Calculated properties

At the SCAN+rVV10 level, v_Zr (q = 0) in InNiRhZr (F-43m) (32-atom supercell, elemental reference states) (remark: doubtful: it includes the strain energy of another functional's geometry) shows a formation energy E_f of 3.80 eV.